Calculated properties

We ran CCSD(T)//ωB97X-D3(BJ) on the dissociative (e,2e) reaction of gas-phase PbH leading to H⁺ and atomic Pb (remark: not checked against measurements; an atom's spin-orbit lowering may be too small) and found that its thermodynamic threshold energy at 0 K is 15.54 eV.
When the gas-phase electron-impact dissociative ionization SiH₂ClI + e⁻ → H⁺ + SiHClI + 2e⁻ is calculated with CCSD(T)//ωB97X-D3(BJ) (remark: not checked against measurements), the thermodynamic threshold energy at 0 K is 17.40 eV.
When the gas-phase dissociative ionization e⁻ + In(Me-amd) → In⁺ + Me-amd + 2 e⁻ (Me-amd: N,N'-dimethylacetamidinato) is calculated with r2SCAN-D4//ωB97X-D3(BJ) (remark: not checked against measurements), the thermodynamic threshold energy at 0 K is 9.03 eV.
When the gas-phase dissociative ionization e⁻ + NMe → N⁺ + CH3 + 2 e⁻ is calculated with CCSD(T)//ωB97X-D3(BJ) (remark: not checked against measurements), the thermodynamic threshold energy at 0 K is 17.50 eV.
We ran ωB97M-V//ωB97X-D3(BJ) on dissociative electron attachment to gas-phase TaBr producing Ta⁻ and Br (remark: not checked against measurements; includes a large, rough spin-orbit shift; a ground state's spin is unsure; an atom's spin-orbit lowering may be too small) and found that its thermodynamic threshold energy at 0 K is 3.71 eV.
When dissociative electron attachment to gas-phase ZrHCl yielding Cl⁻ and ZrH is calculated with PBE0-D3(BJ)//ωB97X-D3(BJ) (remark: not checked against measurements; a ground state's spin is unsure), the thermodynamic threshold energy at 0 K is 1.63 eV.
When the gas-phase dissociative electron attachment e⁻ + GeCl(OMe) → GeCl⁻ + OCH3 is calculated with ωB97M-V//ωB97X-D3(BJ) (remark: not checked against measurements), the thermodynamic threshold energy at 0 K is 2.65 eV.
When the formation of the TaCl₄⁺/SiH₃O⁻ ion pair in electron collisions with free TaCl₄(OSiH₃) molecules is calculated with B2GP-PLYP-D3(BJ)//ωB97X-D3(BJ) (remark: not checked against measurements), the thermodynamic threshold energy at 0 K is 8.77 eV.
We ran ωB97M-V//ωB97X-D3(BJ) on the gas-phase dissociative electron attachment e⁻ + Cu(OH)(dmap) → Cu(dmap) + OH⁻ (dmap: 1-dimethylamino-2-propoxo) (remark: not checked against measurements) and found that its thermodynamic threshold energy at 0 K is 1.58 eV.
When the gas-phase electron-impact dissociative ionization ClOF + e⁻ → O⁺ + ClF + 2e⁻ is calculated with PBE0-D3(BJ)//ωB97X-D3(BJ) (remark: not checked against measurements), the thermodynamic threshold energy at 0 K is 15.62 eV.
We ran ωB97M-V//ωB97X-D3(BJ) on ion-pair production in the gas phase (e + MoF₂Cl₄ → MoFCl₄⁺ + F⁻ + e) (remark: not checked against measurements) and found that its thermodynamic threshold energy at 0 K is 8.85 eV.
We ran PBE0-D3(BJ)//ωB97X-D3(BJ) on the process CO(g) + e⁻ → C⁺(g) + O(g) + 2e⁻ (remark: not checked against measurements) and found that its thermodynamic threshold energy at 0 K is 22.43 eV.
When the gas-phase dissociative ionization e⁻ + GeMe3I → GeMe3 + I⁺ + 2 e⁻ is calculated with r2SCAN-D4//ωB97X-D3(BJ) (remark: not checked against measurements), the thermodynamic threshold energy at 0 K is 13.52 eV.
We ran B2GP-PLYP-D3(BJ)//ωB97X-D3(BJ) on the gas-phase dissociative electron attachment e⁻ + Ta(NEt2)2 → Ta(NEt2) + NEt2⁻ (remark: not checked against measurements; spin-contaminated) and found that its thermodynamic threshold energy at 0 K is 3.49 eV.
We ran CCSD(T)//ωB97X-D3(BJ) on the gas-phase dissociative electron attachment e⁻ + RhMe(CO)2 → Rh(CO)2 + CH3⁻ (remark: not checked against measurements) and found that its thermodynamic threshold energy at 0 K is 2.30 eV.
We ran B2GP-PLYP-D3(BJ)//ωB97X-D3(BJ) on the gas-phase dissociative ionization e⁻ + InH3(OMe2) → InH3⁺ (as loosely held pieces) + Me2O + 2 e⁻ (remark: not checked against measurements) and found that its thermodynamic threshold energy at 0 K is 10.08 eV.